Formula & Space group & Theory & Heat of formation [eV per atom] \\
\hline
K$_{4}$Au$_{3}$ & I$\bar{4}$3d & DFT (PBE) & -0.3 \\
NaHg$_{2}$O$_{2}$I & Cccm & r²SCAN+rVV10 & -0.8 \\